clean silicon (001) surface with a 2×1 reconstruction, reaction PH3(g) → PH2* + H* (dissociative adsorption) at neighbouring atoms of two dimers in one row (bare Ge and bare Ge), surface supercell of 2.36 nm² by transition-state theory on HSE06-D3(BJ)//r2SCAN+rVV10 (remark: r2SCAN+rVV10 missed its lab check on barriers; a higher saddle may lie on the way; the adsorbed state is at another site; the path was followed in a higher electronic state) => lg(k/s⁻¹), adsorbed state → TS, at 400 °C 4.2, lg(k/s⁻¹), adsorbed state → TS, at 600 °C 6.1, lg(k/s⁻¹), adsorbed state → TS, at 800 °C 7.3, lg(k/s⁻¹), adsorbed state → TS, at 1000 °C 8.1
Cl-covered Si(001)-2×1, strained by +1.5% in its plane, reaction C (second layer) + Si (top layer) → C (top layer) + Si (second layer) (direct exchange between the top two layers; the two bonded atoms swap places directly, with no adatom or vacancy to help), 2.44 nm² cell by transition-state theory on r2SCAN+rVV10 (remark: not checked against measurements) => common logarithm of the reaction rate constant over the barrier (s⁻¹) at T = 400 °C -7.2, common logarithm of the reaction rate constant over the barrier (s⁻¹) at T = 600 °C -2.5, common logarithm of the reaction rate constant over the barrier (s⁻¹) at T = 800 °C 0.5, common logarithm of the reaction rate constant over the barrier (s⁻¹) at T = 1000 °C 2.5
Si(100)-(2×1), with one Cl on each dimer atom, etch step (*Ge)SiCl3 → *GeCl + SiCl2(g) (SiCl2 leaving; once the site has reacted with 2 Cl2; Ge in place of two of the site's Si neighbours), 1.18 nm² cell by transition-state theory on HSE06-D3(BJ)//r2SCAN+rVV10 (remark: r2SCAN+rVV10 missed its lab check on barriers; includes the strain of a crowded layer) => log10(k [s⁻¹]) of the activated step at 25 °C -8.8, log10(k [s⁻¹]) of the activated step at 250 °C 0.7, log10(k [s⁻¹]) of the activated step at 600 °C 5.7
Ge(111), with one H on each top Ge atom, etch step (*Ge)2GeF2 + HF(g) + NH3(g) → (*Ge)GeF3 + *GeH + NH3(g) (HF breaking the Ge-Ge back bond, with NH3 as the proton's relay; once the site has reacted with 1 HF), 1.25 nm² cell by transition-state theory on HSE06-D3(BJ)//r2SCAN+rVV10 with a ωB97M-V cluster correction (remark: r2SCAN+rVV10 missed its lab check on barriers) => log₁₀[k(25 °C)/s⁻¹] for reaction from the adsorbed complex -12.6, log₁₀[k(250 °C)/s⁻¹] for reaction from the adsorbed complex -2.2, log₁₀[k(600 °C)/s⁻¹] for reaction from the adsorbed complex 3.4
β-Si3N4(10-10), surface coverage 4.5 NH2 nm⁻² and 4.5 NH nm⁻², reaction N-H* + Hf(NMe2)4 → N-Hf(NMe2)3* + HNMe2 (first ligand exchange), surface supercell of 1.32 nm² by transition-state theory on ωB97M-V//r2SCAN+rVV10 (remark: r2SCAN+rVV10 missed its lab check on barriers) => lg(k/s⁻¹), adsorbed state → TS, at 100 °C 8.3, lg(k/s⁻¹), adsorbed state → TS, at 200 °C 9.3, lg(k/s⁻¹), adsorbed state → TS, at 300 °C 9.9, lg(k/s⁻¹), adsorbed state → TS, at 400 °C 10.3
pristine Pt(111) surface, reaction Ru(dmbd)(CO)3 → C9H9O3Ru* + H* (dissociative adsorption; dmbd = 2,3-dimethylbutadiene), surface supercell of 1.07 nm² by transition-state theory on r2SCAN+rVV10 (remark: this method missed its lab check on barriers; a higher saddle may lie on the way; its electronic state is in doubt) => lg(k/s⁻¹), adsorbed state → TS, at 100 °C -0.5, lg(k/s⁻¹), adsorbed state → TS, at 200 °C 2.4, lg(k/s⁻¹), adsorbed state → TS, at 300 °C 4.3, lg(k/s⁻¹), adsorbed state → TS, at 400 °C 5.6
otherwise clean Ge(001) 2×1 surface with one substitutional C atom dimerised with the first atom, reaction H* + H* → H2(g) (recombinative desorption) at neighbouring atoms of two dimers in one row (Ge-H and Ge-H), surface supercell of 2.56 nm² by transition-state theory on RPBE//r2SCAN+rVV10 (remark: r2SCAN+rVV10 missed its lab check on barriers; a spin crossing wasn't calculated) => common logarithm of the reaction rate constant over the barrier (s⁻¹) at T = 300 °C 1.5, common logarithm of the reaction rate constant over the barrier (s⁻¹) at T = 400 °C 3.3, common logarithm of the reaction rate constant over the barrier (s⁻¹) at T = 500 °C 4.6
low-cristobalite SiO2(101) with 4.9 F per nm², etch step (*O)2SiF2 + HF(g) + H2O(g) → (*O)SiF3 + *OH + H2O(g) (HF breaking the Si-O back bond, with H2O as the proton's relay; once the site has reacted with 1 HF), cell area 1.63 nm² by transition-state theory on RPBE//r2SCAN+rVV10 (remark: r2SCAN+rVV10 missed its lab check on barriers) => log10 of the rate coefficient in s⁻¹ for crossing the activation barrier from the adsorbed state, 25 °C -5.1
Nb(110) with its terrace covered by 7.3 F per nm², etch step *NbF3 + *F → NbF4(g) (the Nb is an adatom, and takes F from the terrace), cell area 1.23 nm² by transition-state theory on RPBE//r2SCAN+rVV10 (remark: not checked against measurements; the products lie above the transition state; the saddle may be that of another motion) => log10(k [s⁻¹]) of the activated step at 25 °C 8.9, log10(k [s⁻¹]) of the activated step at 250 °C 10.8, log10(k [s⁻¹]) of the activated step at 600 °C 11.8
fluorinated wz-ZnO(10-10), 11.9 F nm⁻², ligand transfer F* + AlCl(CH3)2 → Cl* + AlF(CH3)2, which hands Cl to a top Zn atom (originally bonded to 4 F and 1 O; already with 1 Cl in place of as many F), cell area 1.34 nm² by transition-state theory on HSE06-D3(BJ)//r2SCAN+rVV10 (remark: r2SCAN+rVV10 missed its lab check on barriers; a higher saddle may lie on the way; a lower path may exist; the products lie above the transition state; the surface is metastable, as it has a lower form) => log10 of the rate coefficient in s⁻¹ for crossing the activation barrier from the adsorbed state, 150 °C 10.7, log10 of the rate coefficient in s⁻¹ for crossing the activation barrier from the adsorbed state, 250 °C 11.0, log10 of the rate coefficient in s⁻¹ for crossing the activation barrier from the adsorbed state, 350 °C 11.3
otherwise clean Si(001)-2×1, with one As atom in the nearest like top site that isn't bonded to the site, reaction H* + H* → H2(g) (recombinative desorption) at neighbouring atoms of two dimers in one row (Si-H and Si-H), 2.36 nm² cell by transition-state theory on HSE06-D3(BJ)//r2SCAN+rVV10 (remark: r2SCAN+rVV10 missed its lab check on barriers; a bare dimer is flat rather than buckled in some state) => common logarithm of the reaction rate constant over the barrier (s⁻¹) at T = 400 °C -2.5, common logarithm of the reaction rate constant over the barrier (s⁻¹) at T = 600 °C 1.3, common logarithm of the reaction rate constant over the barrier (s⁻¹) at T = 800 °C 3.7, common logarithm of the reaction rate constant over the barrier (s⁻¹) at T = 1000 °C 5.3
hydroxylated monoclinic HfO2(-111), with 2.3 terminal OH and 2.3 bridging OH per nm², reaction O-H* + Ru(EtCp)2 → O-Ru(EtCp)* + EtCpH (first ligand exchange), 1.31 nm² cell by transition-state theory on ωB97M-V//r2SCAN+rVV10 (remark: r2SCAN+rVV10 missed its lab check on barriers; the products lie above the transition state; the reference surface relaxed to a lower form) => lg(k/s⁻¹), adsorbed state → TS, at 100 °C -17.0, lg(k/s⁻¹), adsorbed state → TS, at 200 °C -10.7, lg(k/s⁻¹), adsorbed state → TS, at 300 °C -6.6, lg(k/s⁻¹), adsorbed state → TS, at 400 °C -3.7
otherwise clean Si(001)-2×1, with one P atom in the nearest like top site that isn't bonded to the site, reaction SiH2* → SiH* + H* (decomposition of an adsorbed fragment; the group's H moves to a surface Si atom that is two bonds from its site) bridging the two atoms of one dimer (Si and Si), 2.36 nm² cell by transition-state theory on HSE06-D3(BJ)//r2SCAN+rVV10 (remark: r2SCAN+rVV10 missed its lab check on barriers) => common logarithm of the reaction rate constant over the barrier (s⁻¹) at T = 400 °C 6.9, common logarithm of the reaction rate constant over the barrier (s⁻¹) at T = 600 °C 8.3, common logarithm of the reaction rate constant over the barrier (s⁻¹) at T = 800 °C 9.2, common logarithm of the reaction rate constant over the barrier (s⁻¹) at T = 1000 °C 9.8
H-terminated InN(0001) apart from the reaction site, reaction NH2* + H* → NH* + H2(g) (elimination from an adsorbed fragment; the group's H leaves with the other site's H) at two neighbouring top atoms (In-NH2 and In-H), θ_H = 0.75 ML, cell area 1.30 nm² by transition-state theory on r2SCAN+rVV10 (remark: not checked against measurements; the surface rearranged as it relaxed) => common logarithm of the reaction rate constant over the barrier (s⁻¹) at T = 400 °C 0.6, common logarithm of the reaction rate constant over the barrier (s⁻¹) at T = 550 °C 2.9, common logarithm of the reaction rate constant over the barrier (s⁻¹) at T = 700 °C 4.5
amorphous InGaZnO4 with an areal OH density of 6.9 groups/nm², reaction O-H* + HfCl4 → O-HfCl3* + HCl (first ligand exchange), surface supercell of 1.16 nm² by transition-state theory on RPBE//r2SCAN+rVV10 (remark: r2SCAN+rVV10 missed its lab check on barriers; a more strongly bound state lies off this path; one patch of a glass that a learned potential made; the products lie above the transition state) => lg(k/s⁻¹), adsorbed state → TS, at 100 °C 2.5, lg(k/s⁻¹), adsorbed state → TS, at 200 °C 4.7, lg(k/s⁻¹), adsorbed state → TS, at 300 °C 6.1, lg(k/s⁻¹), adsorbed state → TS, at 400 °C 7.1
α-AlF3(01-12) plus one AlF3 unit, ligand transfer F* + AlCl2(CH3) → Cl* + AlFCl(CH3), which hands Cl to the added Al atom (originally bonded to 5 F), cell area 1.92 nm² by transition-state theory on rev-vdW-DF2//r2SCAN+rVV10 (remark: r2SCAN+rVV10 missed its lab check on barriers; a higher saddle may lie on the way; a lower path may exist; the barrier may be largely the molecule's release from another site) => log10 of the rate coefficient in s⁻¹ for crossing the activation barrier from the adsorbed state, 150 °C -17.7, log10 of the rate coefficient in s⁻¹ for crossing the activation barrier from the adsorbed state, 250 °C -11.7, log10 of the rate coefficient in s⁻¹ for crossing the activation barrier from the adsorbed state, 350 °C -7.6